First-principles data

compound; functional; Si-H distance in the transition state (breaking bond) [Å]; magnitude of the transition state's imaginary frequency (rigid slab) [cm-1]; net Bader charge on the adsorbate in the transition state [e]; zero-point correction to the forward barrier [eV]
SiH2F* → SiHF* + H* on the Si/Ti-terminated C54-TiSi2(131) surface (lattice parameters a < b < c); rev-vdW-DF2; 3.21; 370; -1.00; -0.08